DFT results

Q: What does PET-MAD-S 1.6 (machine-learned potential) give for ordered HfZn₀.₅Cd₀.₅ [P4/mmm] (remark: doubtful: it relaxed to a cell whose proportions differ from the given one's by over 8%; without LO-TO splitting)?
A: The highest Γ-point phonon frequency is 184 cm⁻¹.

Q: What does PBEsol give for LuTiSbO₆ [P312] (lattice parameters set to LuHfSbO₆ values) (remark: without LO-TO splitting)?
A: The highest Γ-point phonon frequency is 623 cm⁻¹.

Task: estimate the HSE06 result for yttrium nitride (Y₂N) [R-3m] (remark: without LO-TO splitting).
Answer: highest Γ-point phonon frequency 387 cm⁻¹

Q: What does r²SCAN give for ordered Cd₀.₂₅Hg₀.₅Zn₀.₂₅Te [P-4m2] (under biaxial strain of +2% in the (110) plane) (remark: without LO-TO splitting)?
A: The highest Γ-point phonon frequency is 171 cm⁻¹.

Q: What does PBEsol give for zinc-blende CdSe [F-43m] (+1.5% uniaxial strain along [110]) (remark: without LO-TO splitting)?
A: The highest Γ-point phonon frequency is 166 cm⁻¹.
In the lab, unstrained CdSe (zincblende, F-43m) shows a zone-centre TO phonon of 169 cm⁻¹ (300 K).

Task: estimate the HSE06 result for intermetallic TiNb [Fd-3m] (remark: without LO-TO splitting).
Answer: highest Γ-point phonon frequency 218 cm⁻¹

Task: estimate the r²SCAN result for intermetallic NiSn [P6₃/mmc] (lattice parameters set to PtSn values) (remark: without LO-TO splitting).
Answer: highest Γ-point phonon frequency 145 cm⁻¹

Task: estimate the HSE12s result for titanium niobium nitride (TiNb₂N) [P4/nmm] (lattice parameters set to HfNb₂N values) (remark: without LO-TO splitting).
Answer: highest Γ-point phonon frequency 640 cm⁻¹

Q: What does PBEsol give for intermetallic AlLaSn [I4/mmm] (remark: without LO-TO splitting)?
A: The highest Γ-point phonon frequency is 252 cm⁻¹.

Q: What does PBEsol give for SbInF6 [R-3] (on the lattice of SbRhF6) (remark: without LO-TO splitting)?
A: The highest Γ-point phonon frequency is 528 cm⁻¹.

Q: What does PET-MAD-S 1.6 (machine-learned potential) give for intermetallic ZrTaSn [P4/nmm] (remark: without LO-TO splitting)?
A: The highest Γ-point phonon frequency is 210 cm⁻¹.

Q: What does HISS give for SrCuSeF [P4/nmm] (-1% [110] uniaxial strain) (remark: without LO-TO splitting)?
A: The highest Γ-point phonon frequency is 311 cm⁻¹.